At the r2SCAN level, a Ga atom (bonded to 4 O; 3.94 Å from the defect) at an O vacancy holding one H (charge +1; as H on metal; the missing O was bonded to 1 In and 3 Zn; nearest metals Zn at 1.8 Å, Zn at 2.0 Å, In at 2.2 Å, Zn at 2.6 Å and Ga at 3.3 Å) in a-InGaZnO₄ (remark: such values missed their lab check; a learned potential made the glass) shows a ⁷¹Ga quadrupole coupling C_Q (eQV_zz/h) of 18.2 MHz and an asymmetry parameter of the nuclear quadrupole interaction of 0.71.
According to HSE06 on r²SCAN geometries, a Ga atom (bonded to 6 O; 3.98 Å from the defect) at interstitial H (charge -1; as H on metal; nearest metals Ga at 1.6 Å, Ga at 2.8 Å, Ga at 2.9 Å, Ga at 3.0 Å and Ga at 3.2 Å) in a-Ga₂O₃ (remark: such values missed their lab check; a learned potential made the glass; usually not the lowest form at this charge) has a ⁷¹Ga quadrupole coupling C_Q (eQV_zz/h) of -23.5 MHz.
According to HSE06 on r²SCAN geometries, a Ga atom (bonded to 4 O; 3.45 Å from the defect) at interstitial H (charge -1; as a hydroxyl; nearest metals Ga at 2.5 Å, In at 2.5 Å, Ga at 2.5 Å, Ga at 2.8 Å and In at 2.9 Å) in amorphous indium gallium oxide with an atomic In:Ga ratio of 1:5 (remark: such values missed their lab check; a learned potential made the glass; metals trap two of the electrons, and in HSE06 such forms are almost never as stable as charge +1) has a ⁷¹Ga quadrupole coupling C_Q (eQV_zz/h) of 15.9 MHz.
According to r²SCAN with semicore states, a Ga atom (bonded to 4 O at 1.84 to 1.89 Å) in amorphous In-Ga-Zn oxide (In:Ga:Zn = 2:2:1) (defect-free, quenched sample 8) (remark: such values missed their lab check; a learned potential made the glass; the sign means little, as η is near 1) has a ⁷¹Ga quadrupole coupling C_Q (eQV_zz/h) of 17.7 MHz.
According to LAK on r²SCAN geometries, a Ga atom (with a share of the trapped electrons; neighbours O at 1.89, 1.92 and 1.92 Å; nearest metal Zn at 2.53 Å; 1.62 Å from the defect) at an O vacancy (charge 0; the missing O was bonded to 1 In, 1 Ga and 1 Zn; nearest metals Ga at 1.6 Å, Zn at 1.7 Å, In at 2.3 Å, In at 3.0 Å and Zn at 3.1 Å) in amorphous phase of In-Ga-Zn-O with 4:2:3 cation stoichiometry (remark: such values missed their lab check; a learned potential made the glass) has a ⁷¹Ga quadrupole coupling C_Q (eQV_zz/h) of -18.1 MHz and an asymmetry parameter of the nuclear quadrupole interaction of 0.70.
According to r²SCAN with semicore states, a Ga atom (bonded to 5 O at 1.83 to 2.14 Å) in amorphous phase of In-Ga-Zn-O with 1:2:1 cation stoichiometry (melt-quench model no. 4, without defects) (remark: such values missed their lab check; a learned potential made the glass) has a ⁷¹Ga quadrupole coupling C_Q (eQV_zz/h) of -27.6 MHz.
According to LAK on r²SCAN geometries, a Ga atom (bonded to 4 O; 2.87 Å from the defect) at interstitial H (charge +1; as a hydroxyl; nearest metals Zn at 2.2 Å, Zn at 2.5 Å, In at 2.6 Å, In at 2.7 Å and Ga at 2.9 Å) in amorphous phase of In-Ga-Zn-O with 5:1:6 cation stoichiometry (remark: such values missed their lab check; a learned potential made the glass) has a ⁷¹Ga quadrupole coupling C_Q (eQV_zz/h) of 9.0 MHz.
According to LAK on r²SCAN geometries, a Ga atom (bonded to 4 O at 1.81 to 1.88 Å) (the lower in coupling of 2 such) in amorphous In-Ga oxide (In:Ga = 1:2) (defect-free, quenched sample 1) (remark: such values missed their lab check; a learned potential made the glass) has a ⁷¹Ga quadrupole coupling C_Q (eQV_zz/h) of -12.6 MHz.
According to r²SCAN with semicore states, a Ga atom (bonded to 4 O at 1.84 to 1.95 Å) in amorphous phase of In-Ga-Zn-O with 2:3:1 cation stoichiometry (melt-quench model no. 2, without defects) (remark: such values missed their lab check; a learned potential made the glass; the sign means little, as η is near 1) has a ⁷¹Ga quadrupole coupling C_Q (eQV_zz/h) of 23.1 MHz.
According to LAK on r²SCAN geometries, a Ga atom (bonded to 4 O at 1.81 to 1.92 Å) in amorphous indium gallium oxide with an atomic In:Ga ratio of 2:1 (melt-quench model no. 1, without defects) (remark: such values missed their lab check; a learned potential made the glass) has a ⁷¹Ga quadrupole coupling C_Q (eQV_zz/h) of -24.0 MHz.
At the r2SCAN level, a Ga atom (bonded to 5 O at 1.83 to 2.05 Å) in amorphous phase of In-Ga-Zn-O with 1:3:6 cation stoichiometry (melt-quench model no. 4, without defects) (remark: such values missed their lab check; a learned potential made the glass; the sign means little, as η is near 1) shows a ⁷¹Ga quadrupole coupling C_Q (eQV_zz/h) of 16.4 MHz and an asymmetry parameter of the nuclear quadrupole interaction of 0.99.
At the r2SCAN level, a Ga atom (bonded to 6 O; to 5 O without the defect; 3.49 Å from the defect) at an O vacancy (charge +2; the missing O was bonded to 1 Ga and 2 Zn; nearest metals Ga at 1.8 Å, Zn at 2.1 Å, Zn at 2.2 Å, Ga at 3.2 Å and Zn at 3.5 Å) in amorphous gallium zinc oxide with an atomic Ga:Zn ratio of 1:1 (remark: such values missed their lab check; a learned potential made the glass) shows a ⁷¹Ga quadrupole coupling C_Q (eQV_zz/h) of -17.6 MHz and an asymmetry parameter of the nuclear quadrupole interaction of 0.34.
At the r2SCAN level, a Ga atom (bonded to 4 O; 3.78 Å from the defect) at an O vacancy holding one H (charge -1; as H on metal; the missing O was bonded to 2 In and 1 Ga; nearest metals In at 1.8 Å, In at 2.1 Å, Ga at 2.1 Å, In at 3.7 Å and Ga at 3.7 Å) in amorphous In-Ga oxide (In:Ga = 1:1) (remark: such values missed their lab check; a learned potential made the glass; metals trap two of the electrons, and in HSE06 such forms are almost never as stable as charge +1) shows a ⁷¹Ga quadrupole coupling C_Q (eQV_zz/h) of 21.8 MHz and an asymmetry parameter of the nuclear quadrupole interaction of 0.42.
According to r²SCAN with semicore states, a Ga atom (bonded to 4 O at 1.82 to 1.86 Å) (the lower in coupling of 2 such) in amorphous indium gallium oxide with an atomic In:Ga ratio of 3:1 (melt-quench model no. 4, without defects) (remark: such values missed their lab check; a learned potential made the glass) has a ⁷¹Ga quadrupole coupling C_Q (eQV_zz/h) of 9.9 MHz.
At the r2SCAN level, a Ga atom (bonded to 4 O; 3.75 Å from the defect) at an O vacancy holding two H (charge +2; as one H on metal and a hydroxyl; the missing O was bonded to 3 Ga; nearest metals Ga at 1.8 Å, Ga at 1.9 Å, Ga at 2.2 Å, Ga at 3.4 Å and Ga at 3.7 Å) in amorphous Ga-Zn oxide (Ga:Zn = 5:1) (remark: such values missed their lab check; a learned potential made the glass) shows a ⁷¹Ga quadrupole coupling C_Q (eQV_zz/h) of -18.2 MHz and an asymmetry parameter of the nuclear quadrupole interaction of 0.63.
At the HSE06 on r²SCAN geometries level, a Ga atom (bonded to 4 O; 2.90 Å from the defect) at an O vacancy (charge +2; the missing O was bonded to 1 Ga and 2 Zn; nearest metals Ga at 1.9 Å, Zn at 2.9 Å, Ga at 2.9 Å, Zn at 3.0 Å and Zn at 3.1 Å) in amorphous Ga-Zn oxide (Ga:Zn = 2:1) (remark: such values missed their lab check; a learned potential made the glass) shows a ⁷¹Ga quadrupole coupling C_Q (eQV_zz/h) of -18.9 MHz.
According to HSE06 on r²SCAN geometries, a Ga atom (bonded to 5 O; 3.49 Å from the defect) at an O vacancy holding one H (charge -1; as H on metal; the missing O was bonded to 1 In and 2 Ga; nearest metals Ga at 1.4 Å, In at 1.9 Å, Ga at 2.1 Å, In at 3.4 Å and Ga at 3.5 Å) in amorphous phase of In-Ga-Zn-O with 1:4:1 cation stoichiometry (remark: such values missed their lab check; a learned potential made the glass; metals trap two of the electrons, and in HSE06 such forms are almost never as stable as charge +1) has a ⁷¹Ga quadrupole coupling C_Q (eQV_zz/h) of 11.1 MHz.
At the LAK on r²SCAN geometries level, a Ga atom (bonded to 4 O; 3.74 Å from the defect) at interstitial H (charge -1; as H on metal; nearest metals Zn at 1.6 Å, In at 1.8 Å, In at 3.2 Å, In at 3.4 Å and Ga at 3.5 Å) in amorphous phase of In-Ga-Zn-O with 2:1:1 cation stoichiometry (remark: such values missed their lab check; a learned potential made the glass; usually not the lowest form at this charge; includes a lasting rearrangement of the glass) shows a ⁷¹Ga quadrupole coupling C_Q (eQV_zz/h) of -15.6 MHz.
At the r2SCAN level, a Ga atom (bonded to 4 O; 3.69 Å from the defect) at interstitial H (charge +1; as a hydroxyl; nearest metals Zn at 2.2 Å, Zn at 2.4 Å, Ga at 2.4 Å, Zn at 2.5 Å and Zn at 2.5 Å) in amorphous In-Ga-Zn oxide (In:Ga:Zn = 1:3:2) (remark: such values missed their lab check; a learned potential made the glass) shows a ⁷¹Ga quadrupole coupling C_Q (eQV_zz/h) of 16.1 MHz and an asymmetry parameter of the nuclear quadrupole interaction of 0.34.
At the r2SCAN level, a Ga atom (with a share of the trapped electrons; neighbours O at 1.83, 1.92 and 1.92 Å; nearest metal Zn at 2.57 Å; 4.31 Å from the defect) at interstitial H (charge -1; as a hydroxyl; nearest metals Zn at 2.4 Å, Zn at 2.5 Å, In at 2.7 Å, Zn at 2.8 Å and Zn at 3.3 Å) in amorphous phase of In-Ga-Zn-O with 1:1:2 cation stoichiometry (remark: such values missed their lab check; a learned potential made the glass; metals trap two of the electrons, and in HSE06 such forms are almost never as stable as charge +1; includes a lasting rearrangement of the glass) shows a ⁷¹Ga quadrupole coupling C_Q (eQV_zz/h) of 23.3 MHz and an asymmetry parameter of the nuclear quadrupole interaction of 0.62.